Relaxed structures from a DFT study of an O vacancy near the interface of amorphous La2O3 on amorphous HfO2

They can include metastable forms and reference structures, such as a clean host or a free molecule. Learned potentials proposed many of the starting structures, and made any amorphous part.

A periodic cell (Hf40La36O133, charge -1, net moment 1 μB), relaxed in r2SCAN:
209
Lattice="11 0 0 0 11 0 0 0 24.8596" pbc="T T T"
La 1.995 9.218 0.07
La 1.199 4.712 0.296
O 4.403 6.186 0.293
Hf 9.684 7.14 0.337
O 8.273 2.151 0.409
O 0.603 7.405 0.838
La 7.615 10.575 0.907
O 0.732 10.869 0.88
La 4.375 1.962 1.107
La 7.638 4.346 1.432
O 0.306 3.038 1.517
O 8.892 8.535 1.459
O 5.91 8.58 1.589
O 9.549 5.645 1.713
O 2.897 8.6 2.055
O 6.012 0.606 2.292
O 3.726 3.805 2.387
La 4.053 6.007 2.828
La 0.772 0.811 2.975
O 6.397 5.708 3.042
O 3.255 0.845 3.153
La 4.574 9.8 3.235
La 0.798 7.984 3.296
O 9.511 0.151 3.425
La 7.709 7.71 3.403
O 8.186 3.484 3.539
La 10.621 4.294 3.68
O 1.591 5.894 3.748
La 7.592 1.245 4.005
O 0.989 2.602 4.548
La 3.473 2.78 4.549
O 9.747 7.835 4.463
O 6.633 9.412 4.526
O 1.109 10.021 4.483
O 4.297 4.96 5.036
O 3.886 8.216 5.005
O 5.787 2.267 5.269
La 6.621 4.517 5.26
La 9.883 10.067 5.688
O 7.336 6.657 5.816
O 10.014 4.37 5.877
O 8.499 0.92 6.201
La 2.661 10.454 6.239
La 2.623 6.404 6.323
O 0.69 7.668 6.518
La 5.703 8.236 6.549
La 9.618 6.564 6.625
O 2.837 1.918 6.748
La 0.49 2.623 6.91
O 5.077 10.46 7.13
O 0.575 10.865 7.195
La 6.576 1.228 7.416
O 1.674 4.549 7.639
O 9.102 8.827 7.658
O 4.333 5.837 7.893
O 3.071 8.696 7.855
O 6.468 3.526 7.962
La 3.908 3.496 8.272
La 0.656 8.834 8.551
O 9.618 6.03 8.947
O 5.922 8.125 9.105
O 0.489 2.386 9.327
La 4.367 9.973 9.393
O 7.419 0.239 9.534
O 4.478 1.377 9.551
La 7.7 4.827 9.559
La 8.061 8.922 9.706
La 0.569 4.94 9.922
La 3.977 6.623 9.981
O 1.699 7.089 10.019
O 2.092 10.326 10.016
La 9.709 0.99 10.187
O 2.883 4.057 10.368
O 10.245 9.616 10.407
O 9.084 3.356 10.541
La 2.133 1.446 10.713
O 5.881 4.112 11.115
La 6.144 1.793 11.297
O 3.917 8.582 11.567
O 7.832 5.965 11.726
La 1.308 8.855 11.785
O 8.367 1.178 12.143
O 0.096 1.346 12.213
O 4.409 5.894 12.345
O 7.642 9.544 12.326
O 3.869 1.65 12.357
O 0.918 4.634 12.418
O 10.792 7.085 12.352
La 3.143 3.916 12.79
Hf 6.362 5.159 12.822
La 9.622 3.236 12.882
La 8.674 7.672 13.101
O 2.049 10.736 13.199
O 7.195 3.316 13.341
Hf 4.23 7.699 13.334
O 6.034 0.769 13.599
O 2.222 7.483 13.587
Hf 8.05 10.972 13.634
O 6.229 7.193 13.672
Hf 0.728 6.159 13.827
Hf 3.883 0.375 14.001
Hf 0.428 0.578 14.145
O 9.882 9.877 14.11
O 4.421 9.437 14.412
O 5.219 4.387 14.473
O 9.598 1.518 14.558
O 1.338 2.285 14.625
O 10.58 4.554 14.725
O 7.902 5.826 14.814
O 2.375 5.027 14.88
O 4.188 2.014 15.049
Hf 6.284 2.467 14.958
O 10.319 7.239 15.018
O 7.662 8.953 15.422
O 4.451 7.051 15.476
O 7.501 0.783 15.658
Hf 6.558 7.108 15.747
O 2.696 10.853 15.867
Hf 1.122 3.708 15.986
O 8.048 3.355 16.081
Hf 4.124 4.884 16.124
Hf 9.726 8.913 16.057
Hf 9.354 5.377 16.165
O 10.982 10.995 16.189
O 5.12 0.027 16.441
Hf 3.952 9.104 16.406
Hf 9.286 1.429 16.693
O 5.446 3.028 16.86
O 2.905 3.429 16.866
O 0.374 5.656 16.895
O 8.677 7.152 17.042
Hf 6.829 10.258 17.016
Hf 3.76 1.523 17.179
O 10.656 2.92 17.154
O 5.932 5.567 17.192
O 2.242 8.364 17.192
O 5.761 8.453 17.194
O 8.826 10.405 17.413
Hf 1.454 10.338 17.549
O 3.332 6.019 17.633
O 10.857 8.903 17.737
Hf 7.078 3.64 17.91
O 1.817 1.375 18
O 8.741 4.845 18.083
O 7.848 1.786 18.175
O 3.501 10.345 18.237
Hf 1.423 6.604 18.295
O 10.089 1.029 19.027
O 1.421 4.487 18.993
Hf 4.83 6.226 18.973
O 6.273 10.292 18.957
O 4.534 1.736 19.092
Hf 0.576 2.618 19.167
Hf 8.881 6.501 19.193
O 8.484 8.486 19.223
Hf 9.855 9.993 19.316
O 6.852 6.496 19.609
O 0.924 10.32 19.557
O 10.856 6.933 19.659
O 7.052 3.36 19.928
O 4.486 4.557 19.867
Hf 4.532 10.858 19.935
O 2.701 6.635 20.074
O 4.795 7.904 20.098
Hf 6.683 8.612 20.142
Hf 8.401 1.807 20.329
O 9.954 3.242 20.318
O 1.727 2.584 20.831
Hf 2.453 4.662 20.808
O 8.473 10.735 20.78
Hf 5.301 2.754 20.858
O 3.171 9.644 21.111
O 10.354 9.109 21.237
O 9.065 5.822 21.291
O 5.768 9.939 21.407
O 0.649 5.176 21.502
Hf 1.251 9.939 21.461
O 4.105 1.041 21.658
Hf 3.63 7.665 21.838
O 7.575 7.923 21.791
Hf 10.841 7.007 21.925
O 3.718 3.504 22.037
Hf 10.084 4.023 22.252
O 6.155 4.261 22.323
O 8.939 2.191 22.373
O 1.55 8.121 22.426
Hf 7.377 5.949 22.538
Hf 8.562 9.557 22.532
O 2.997 5.854 22.575
O 1.109 0.418 22.697
O 5.394 6.691 22.71
Hf 2.483 2.017 22.82
Hf 5.047 10.769 23.112
O 0.612 3.106 23.343
O 9.693 8.052 23.349
Hf 7.179 2.611 23.483
O 8.424 4.4 23.484
Hf 4.502 4.784 23.598
O 4.132 8.848 23.633
O 10.634 5.747 23.656
O 6.73 9.435 23.835
O 9.13 10.695 23.975
O 3.398 0.602 24.135
O 6.103 0.972 24.265
O 3.051 3.405 24.383
O 7.425 6.637 24.486
La 10.445 1.45 24.581
Hf 5.683 7.761 24.652
O 5.824 3.654 24.798

A periodic cell (Hf40La36O133), relaxed in r2SCAN:
209
Lattice="11 0 0 0 11 0 0 0 24.8596" pbc="T T T"
La 1.952 9.154 0.104
La 1.191 4.701 0.3
O 4.39 6.12 0.34
O 8.226 2.162 0.35
Hf 9.638 7.098 0.36
O 0.547 7.363 0.886
La 7.577 10.519 0.892
O 0.704 10.848 0.874
La 4.327 1.918 1.115
O 8.827 8.517 1.442
O 0.271 3.02 1.504
La 7.544 4.334 1.486
O 5.872 8.535 1.6
O 9.447 5.634 1.748
O 2.876 8.526 2.078
O 5.98 0.574 2.217
O 3.757 3.762 2.398
La 4.024 5.988 2.872
La 0.738 0.787 2.977
O 3.232 0.82 3.129
O 6.363 5.695 3.075
La 4.535 9.763 3.238
O 9.476 0.138 3.41
La 7.679 7.691 3.419
La 0.791 7.946 3.353
O 8.134 3.438 3.547
La 10.575 4.257 3.68
O 1.568 5.839 3.765
La 7.536 1.192 4.003
O 0.955 2.573 4.55
O 9.718 7.833 4.468
O 6.598 9.42 4.508
O 1.097 10.013 4.485
La 3.445 2.758 4.551
O 3.872 8.157 4.984
O 4.268 4.917 5.072
O 5.75 2.229 5.264
La 6.599 4.483 5.306
La 9.86 10.064 5.691
O 7.313 6.647 5.826
O 9.983 4.359 5.875
O 8.459 0.897 6.187
La 2.636 10.464 6.247
La 2.599 6.388 6.332
O 0.67 7.67 6.495
La 9.599 6.558 6.622
La 5.67 8.218 6.555
O 2.811 1.916 6.766
La 0.467 2.624 6.916
O 5.059 10.451 7.121
O 0.552 10.867 7.195
La 6.552 1.22 7.416
O 1.659 4.551 7.649
O 9.095 8.822 7.661
O 3.052 8.7 7.845
O 6.468 3.547 7.9
O 4.33 5.852 7.891
La 3.906 3.508 8.259
La 0.637 8.829 8.542
O 9.615 6.017 8.944
O 5.9 8.136 9.101
O 0.447 2.4 9.329
La 4.35 9.987 9.386
O 7.407 0.249 9.544
O 4.492 1.393 9.526
La 7.69 4.827 9.536
La 8.042 8.931 9.7
La 0.568 4.952 9.924
La 3.974 6.638 9.974
O 1.697 7.1 10.014
O 2.073 10.344 10.002
La 9.698 0.994 10.204
O 2.866 4.025 10.363
O 10.231 9.61 10.413
O 9.019 3.341 10.572
La 2.131 1.476 10.675
O 5.837 4.141 11.07
La 6.154 1.804 11.282
O 3.919 8.616 11.564
O 7.791 5.995 11.693
La 1.287 8.885 11.77
O 8.367 1.173 12.166
O 0.105 1.377 12.215
O 3.872 1.63 12.338
O 4.372 5.911 12.344
O 10.792 7.087 12.333
O 7.634 9.544 12.322
O 0.939 4.649 12.414
La 3.138 3.897 12.788
Hf 6.323 5.173 12.774
La 9.584 3.246 12.909
La 8.681 7.674 13.069
O 2.049 10.728 13.219
O 7.152 3.331 13.276
Hf 4.217 7.729 13.317
O 6.034 0.764 13.599
O 2.217 7.527 13.576
Hf 8.04 10.953 13.643
O 6.213 7.2 13.657
Hf 0.755 6.177 13.796
Hf 3.884 0.358 13.982
Hf 0.433 0.602 14.127
O 9.909 9.891 14.076
O 4.432 9.436 14.442
O 5.208 4.397 14.467
O 9.591 1.502 14.558
O 1.341 2.308 14.631
O 10.617 4.593 14.723
O 7.954 5.886 14.801
Hf 6.273 2.47 14.913
O 2.392 5.067 14.872
O 4.169 1.998 15.03
O 10.357 7.279 15.021
O 7.684 9.01 15.378
O 4.432 7.061 15.482
O 7.481 0.797 15.692
Hf 6.575 7.143 15.703
O 8.105 3.298 15.941
O 2.716 10.859 15.907
Hf 1.13 3.738 15.99
Hf 9.743 8.983 16.03
Hf 4.109 4.981 16.095
Hf 9.457 5.538 16.13
O 10.981 0.019 16.179
Hf 3.954 9.081 16.439
O 5.114 0.031 16.488
Hf 9.292 1.447 16.669
O 5.484 2.996 16.815
O 2.93 3.475 16.858
O 0.449 5.681 16.915
O 8.721 7.268 17.037
Hf 6.829 10.255 17.013
Hf 3.775 1.557 17.132
O 6.027 5.579 17.074
O 10.699 2.892 17.163
O 2.233 8.348 17.209
O 5.8 8.458 17.168
O 8.81 10.473 17.44
Hf 1.463 10.349 17.56
Hf 7.171 3.685 17.731
O 10.842 8.98 17.723
O 3.484 6.026 17.787
O 1.868 1.382 18.034
O 8.814 4.916 17.994
O 7.937 1.961 18.345
O 3.497 10.286 18.282
Hf 1.526 6.576 18.38
O 1.391 4.498 19.044
Hf 5.141 5.908 19.009
O 6.233 10.294 18.966
O 10.166 0.991 19.069
O 4.583 1.721 19.106
Hf 8.949 6.553 19.149
Hf 0.587 2.617 19.164
O 8.467 8.537 19.263
Hf 9.897 9.96 19.321
O 6.354 4.102 19.478
O 6.98 6.56 19.627
O 10.849 7.01 19.647
O 0.977 10.253 19.581
Hf 4.489 10.838 19.929
O 4.093 4.596 19.994
O 4.789 7.632 20.102
Hf 6.621 8.569 20.11
O 9.925 3.246 20.332
O 2.395 6.713 20.303
Hf 8.543 1.724 20.401
Hf 5.184 2.935 20.705
O 8.501 10.756 20.831
O 1.697 2.566 20.862
Hf 2.308 4.645 20.948
O 3.206 9.62 21.19
O 9.025 5.864 21.296
O 10.343 9.114 21.272
O 5.735 9.922 21.369
O 0.488 5.181 21.492
Hf 1.253 9.913 21.498
O 4.199 1.071 21.648
Hf 3.548 7.554 21.822
O 7.471 7.935 21.809
Hf 10.815 7.023 21.938
O 3.699 3.461 22.095
Hf 10.039 4.031 22.293
O 6.1 4.184 22.295
O 8.957 2.139 22.404
Hf 7.327 5.947 22.516
O 1.499 8.144 22.533
Hf 8.537 9.517 22.541
O 1.065 0.42 22.686
O 2.879 5.792 22.711
O 5.318 6.59 22.716
Hf 2.473 1.972 22.843
Hf 4.95 10.62 23.091
O 0.596 3.107 23.341
O 8.359 4.393 23.449
O 9.63 8.011 23.355
Hf 7.192 2.591 23.48
Hf 4.475 4.735 23.638
O 10.594 5.722 23.692
O 4.082 8.755 23.67
O 6.649 9.405 23.845
O 6.063 0.974 24.019
O 9.079 10.676 23.974
O 3.349 0.52 24.111
O 3.017 3.329 24.416
O 7.379 6.608 24.464
La 10.437 1.423 24.583
Hf 5.631 7.705 24.679
O 5.803 3.606 24.787

A periodic cell (Hf40La36O133, charge -2), relaxed in r2SCAN:
209
Lattice="11 0 0 0 11 0 0 0 24.8596" pbc="T T T"
La 1.95 9.224 0.058
La 1.218 4.707 0.226
O 4.382 6.111 0.319
Hf 9.649 7.13 0.331
O 8.208 2.125 0.356
O 0.556 7.397 0.851
La 7.558 10.538 0.854
O 0.645 10.846 0.909
La 4.351 1.939 1.109
La 7.596 4.325 1.396
O 8.854 8.552 1.434
O 0.258 3.055 1.506
O 5.865 8.527 1.584
O 9.438 5.698 1.763
O 2.868 8.565 2.06
O 5.988 0.571 2.26
O 3.703 3.782 2.4
La 4.029 5.987 2.822
La 0.754 0.812 2.979
O 6.372 5.679 3.037
O 3.237 0.823 3.185
La 4.544 9.768 3.22
La 0.776 7.978 3.284
La 7.698 7.679 3.369
O 9.513 0.161 3.47
O 8.156 3.443 3.503
La 10.592 4.287 3.648
O 1.569 5.894 3.772
La 7.56 1.208 3.992
O 9.721 7.84 4.462
O 6.616 9.391 4.503
O 1.091 10.013 4.482
O 0.972 2.61 4.55
La 3.457 2.775 4.557
O 4.284 4.949 5.049
O 3.871 8.218 5.019
La 6.62 4.5 5.237
O 5.775 2.252 5.262
La 9.866 10.06 5.687
O 7.32 6.643 5.808
O 9.97 4.364 5.852
O 8.46 0.899 6.198
La 2.643 10.46 6.227
La 2.606 6.409 6.315
O 0.668 7.668 6.526
La 5.705 8.242 6.535
La 9.603 6.558 6.615
O 2.817 1.925 6.76
La 0.472 2.639 6.908
O 5.067 10.464 7.122
O 0.556 10.866 7.195
La 6.559 1.234 7.421
O 1.655 4.556 7.632
O 9.07 8.813 7.668
O 6.457 3.542 7.942
O 4.308 5.854 7.901
O 3.037 8.73 7.853
La 3.904 3.512 8.267
La 0.638 8.838 8.553
O 9.632 6.001 8.934
O 5.895 8.148 9.097
O 0.469 2.399 9.33
La 4.342 9.991 9.384
O 7.42 0.255 9.546
O 4.485 1.389 9.54
La 7.701 4.824 9.549
La 8.033 8.93 9.719
La 0.573 4.954 9.938
La 3.98 6.639 9.992
O 1.703 7.105 10.023
O 2.067 10.347 10.026
La 9.709 0.99 10.211
O 2.882 4.055 10.363
O 10.227 9.602 10.418
O 9.06 3.357 10.572
La 2.134 1.474 10.709
O 5.873 4.127 11.104
La 6.163 1.804 11.309
O 3.912 8.607 11.58
O 7.768 6.056 11.651
La 1.296 8.879 11.795
O 8.378 1.176 12.167
O 0.112 1.347 12.214
O 3.879 1.645 12.348
O 4.398 5.911 12.349
O 10.805 7.064 12.333
O 7.641 9.553 12.327
O 0.939 4.63 12.426
La 3.156 3.909 12.808
Hf 6.365 5.186 12.801
La 9.637 3.221 12.914
La 8.699 7.686 13.074
O 2.064 10.738 13.219
O 7.21 3.352 13.316
Hf 4.221 7.718 13.344
O 6.045 0.778 13.594
O 2.216 7.512 13.596
O 6.221 7.216 13.658
Hf 8.057 10.961 13.661
Hf 0.742 6.167 13.83
Hf 3.908 0.368 13.995
O 9.923 9.881 14.066
Hf 0.445 0.581 14.165
O 5.199 4.378 14.432
O 4.448 9.437 14.439
O 9.604 1.499 14.575
O 1.326 2.307 14.636
O 10.605 4.567 14.731
O 7.943 5.866 14.74
O 2.393 5.052 14.889
O 4.175 1.998 15.042
Hf 6.317 2.49 14.96
O 10.357 7.264 15.01
O 7.706 9.014 15.387
O 4.451 7.071 15.5
O 7.494 0.798 15.662
Hf 6.601 7.157 15.705
O 2.726 10.839 15.895
O 8.077 3.372 16.038
Hf 1.132 3.733 16.01
Hf 9.76 8.949 16.036
Hf 4.151 4.902 16.108
Hf 9.35 5.374 16.145
O 0.015 10.95 16.173
Hf 3.98 9.101 16.442
O 5.133 0.034 16.465
Hf 9.251 1.481 16.721
O 5.473 2.998 16.804
O 2.93 3.436 16.854
O 0.379 5.646 16.934
O 6.057 5.582 17.011
O 8.675 7.169 17.004
Hf 6.844 10.299 17.068
Hf 3.787 1.536 17.16
O 10.677 2.916 17.161
O 5.822 8.474 17.198
O 2.285 8.352 17.262
O 8.845 10.428 17.398
Hf 1.468 10.33 17.57
O 3.407 5.95 17.741
O 10.86 8.913 17.746
O 1.846 1.381 17.992
Hf 7.057 3.711 17.968
O 8.777 4.854 18.061
O 7.78 1.779 18.183
O 3.515 10.385 18.274
Hf 1.47 6.566 18.371
Hf 5.077 6.025 18.884
O 10.069 1.04 18.975
O 1.456 4.457 19.043
O 6.221 10.331 18.995
Hf 8.908 6.535 19.135
O 4.551 1.802 19.172
Hf 0.602 2.591 19.174
O 8.43 8.522 19.205
Hf 9.843 9.991 19.303
O 6.943 6.476 19.619
O 10.812 6.934 19.646
O 0.902 10.376 19.571
O 7.29 3.417 20
Hf 4.465 10.889 19.996
O 4.785 7.705 20.082
Hf 6.595 8.582 20.111
Hf 8.465 1.8 20.309
O 2.327 6.716 20.284
O 10.009 3.192 20.354
O 4.269 4.997 20.352
Hf 5.338 3.22 20.509
O 8.487 10.733 20.779
O 1.694 2.539 20.868
Hf 2.341 4.609 20.947
O 3.12 9.461 20.999
O 10.352 9.087 21.217
O 9.033 5.832 21.31
O 5.678 9.9 21.39
O 0.528 5.149 21.517
Hf 1.252 9.908 21.466
O 3.831 0.797 21.747
Hf 3.536 7.529 21.756
O 7.479 7.929 21.779
Hf 10.836 7.003 21.912
O 3.747 3.367 22.046
Hf 10.015 4.018 22.28
O 6.152 4.227 22.295
O 8.907 2.172 22.377
Hf 7.348 5.953 22.536
O 1.484 8.147 22.535
Hf 8.533 9.528 22.497
O 2.854 5.762 22.73
O 5.326 6.604 22.725
O 1.06 0.346 22.757
Hf 2.473 1.925 22.841
Hf 4.946 10.661 23.134
O 0.564 3.095 23.342
O 9.627 8.014 23.319
Hf 7.139 2.568 23.432
O 8.361 4.383 23.508
Hf 4.472 4.719 23.565
O 4.07 8.78 23.637
O 10.591 5.731 23.69
O 6.662 9.402 23.829
O 9.07 10.683 23.937
O 6.025 0.971 24.153
O 3.346 0.502 24.259
O 3.024 3.321 24.391
O 7.383 6.628 24.48
La 10.407 1.431 24.575
Hf 5.606 7.702 24.645
O 5.788 3.614 24.768

A periodic cell (Hf40La36O133, charge +2), relaxed in HSE06:
209
Lattice="11 0 0 0 11 0 0 0 24.8596" pbc="T T T"
La 1.908 9.096 0.104
O 4.433 6.194 0.314
Hf 9.547 7.141 0.321
O 8.265 2.321 0.45
La 1.006 4.824 0.573
O 0.468 7.439 0.88
La 7.564 10.519 0.94
O 0.787 10.866 0.852
La 4.353 1.942 1.098
O 8.773 8.516 1.48
O 0.268 2.925 1.582
La 7.449 4.442 1.609
O 9.483 5.565 1.625
O 5.872 8.62 1.574
O 2.828 8.535 2.053
O 5.975 0.592 2.227
O 4.145 3.699 2.477
La 4.01 5.967 2.868
La 0.772 0.724 3.009
O 1.461 5.599 2.992
O 3.24 0.818 3.121
O 6.341 5.817 3.139
La 4.515 9.752 3.204
La 0.783 7.845 3.312
O 9.452 0.199 3.401
La 7.681 7.744 3.493
O 8.06 3.513 3.63
La 10.521 4.12 3.681
La 7.497 1.239 4.034
O 9.762 7.804 4.469
O 6.564 9.445 4.515
O 1.093 9.924 4.462
O 0.985 2.507 4.561
La 3.468 2.733 4.555
O 3.898 8.098 4.923
O 4.13 4.955 5.077
O 5.739 2.27 5.33
La 6.481 4.55 5.37
La 9.867 10.062 5.66
O 7.313 6.683 5.848
O 10.155 4.373 5.882
O 8.409 0.827 6.17
La 2.649 10.498 6.214
La 2.706 6.45 6.535
La 5.676 8.299 6.516
O 0.689 7.513 6.569
La 9.601 6.514 6.663
O 2.83 1.906 6.787
La 0.523 2.658 6.943
O 5.089 10.492 7.126
O 0.575 10.851 7.136
La 6.577 1.245 7.452
O 1.751 4.525 7.71
O 3.079 8.738 7.741
O 9.206 8.791 7.654
O 6.489 3.586 7.867
O 4.416 5.814 7.965
La 3.937 3.472 8.284
La 0.645 8.887 8.498
O 9.578 5.812 8.965
O 5.907 8.153 9.099
O 0.318 2.428 9.365
La 4.372 10.029 9.372
O 4.581 1.402 9.526
O 7.407 0.175 9.575
La 7.637 4.735 9.577
La 8.053 8.936 9.66
La 0.68 5.003 9.895
O 1.816 7.081 9.92
La 4.118 6.662 10.028
O 2.111 10.357 9.962
La 9.654 0.929 10.256
O 2.856 3.938 10.352
O 10.263 9.572 10.38
O 8.497 2.959 10.601
La 2.065 1.482 10.651
O 5.793 4.141 11.167
La 6.218 1.809 11.317
O 3.946 8.595 11.551
La 1.396 8.77 11.692
O 8.044 5.593 11.938
O 0.04 1.43 12.165
O 7.565 9.29 12.205
O 3.791 1.642 12.299
O 10.859 7.057 12.301
O 8.432 1.008 12.431
O 0.949 4.609 12.403
O 4.433 5.942 12.358
La 3.205 3.928 12.693
La 9.442 3.279 12.855
Hf 6.336 5.117 12.9
La 8.74 7.5 13.064
O 1.91 10.585 13.183
O 7.112 3.22 13.364
Hf 4.279 7.754 13.352
O 2.287 7.426 13.548
O 5.943 0.705 13.597
Hf 7.756 10.647 13.605
O 6.271 7.154 13.669
Hf 0.784 6.137 13.793
Hf 0.286 0.509 13.956
Hf 3.653 0.472 13.966
O 9.769 9.974 14.102
O 1.777 1.937 14.387
O 4.359 9.549 14.379
O 5.207 4.4 14.528
O 10.609 4.605 14.712
O 10.2 2.028 14.825
O 2.32 4.879 14.848
O 7.929 5.822 14.862
Hf 6.293 2.341 14.987
O 10.344 7.294 14.957
O 4.261 2.005 15.084
O 7.659 8.982 15.38
O 4.491 7.18 15.482
O 7.716 0.765 15.554
Hf 1.047 3.329 15.581
Hf 6.582 7.086 15.768
Hf 9.772 8.941 16.026
O 2.806 10.887 15.963
O 8.023 3.33 16.087
Hf 4.018 4.769 16.138
O 0.043 10.903 16.122
Hf 9.424 5.419 16.199
Hf 4.038 9.155 16.384
O 5.279 0.113 16.516
Hf 9.424 1.439 16.699
O 2.74 3.316 16.791
O 5.394 3.05 16.914
O 0.23 5.889 17.019
O 8.654 7.192 17.036
Hf 6.928 10.259 17.04
Hf 3.783 1.506 17.166
O 10.784 2.984 17.173
O 5.896 5.572 17.21
O 2.338 8.414 17.198
O 5.836 8.479 17.237
O 8.909 10.407 17.425
Hf 1.51 10.327 17.546
O 3.305 6.017 17.592
O 10.917 8.88 17.733
Hf 7.094 3.651 17.845
O 1.876 1.32 18.071
O 7.95 1.81 18.137
O 8.719 4.861 18.097
Hf 1.407 6.712 18.288
O 3.589 10.367 18.277
O 10.222 1.038 18.94
Hf 4.797 6.343 18.896
O 1.458 4.616 19.039
O 6.376 10.331 19.004
O 4.557 1.757 19.13
Hf 0.737 2.722 19.064
Hf 8.922 6.534 19.177
O 8.523 8.515 19.246
Hf 9.938 9.963 19.314
O 6.841 6.519 19.634
O 1 10.24 19.574
O 10.843 7.021 19.737
O 4.418 4.648 19.81
O 7.037 3.186 19.924
Hf 4.648 10.861 19.916
O 4.775 8.042 20.038
O 2.743 6.738 20.08
Hf 8.663 1.845 20.158
Hf 6.726 8.585 20.153
O 10.117 3.229 20.315
Hf 5.199 3.012 20.716
O 1.795 2.654 20.839
Hf 2.412 4.796 20.843
O 8.575 10.87 20.756
O 9.05 5.811 21.27
O 10.377 9.221 21.29
O 3.308 9.974 21.321
O 5.894 9.894 21.439
Hf 1.294 10.057 21.5
O 5.03 1.206 21.574
O 0.629 5.245 21.564
Hf 3.66 7.728 21.834
O 7.677 7.938 21.799
Hf 10.815 7.1 21.961
O 3.676 3.53 22.066
O 8.66 2.304 22.202
Hf 10.03 4.103 22.259
O 6.106 4.192 22.296
O 1.588 8.204 22.364
Hf 7.341 5.958 22.499
Hf 8.583 9.64 22.527
O 3.032 5.945 22.553
O 0.995 0.556 22.68
O 5.4 6.727 22.67
Hf 2.266 2.235 22.884
Hf 5.032 10.721 23.075
O 0.458 3.144 23.41
O 9.755 8.223 23.418
O 8.383 4.464 23.477
O 10.554 5.84 23.648
Hf 7.243 2.656 23.675
Hf 4.435 4.805 23.656
O 4.092 8.85 23.669
O 3.41 0.81 23.854
O 6.685 9.45 23.852
O 8.978 10.876 23.947
O 6.132 1.004 24.136
O 2.926 3.58 24.447
O 7.415 6.681 24.438
La 10.466 1.429 24.694
Hf 5.67 7.783 24.656
O 5.796 3.674 24.796
